{"compound": "rhombohedral Ba₆RhPd₂Pt", "space_group": "R3", "method": "r2SCAN", "nearest-neighbour Ba–Rh distance [Å]": 3.06, "nearest-neighbour Ba–Pt distance [Å]": 3.15, "nearest-neighbour Ba–Pd distance [Å]": 3.18}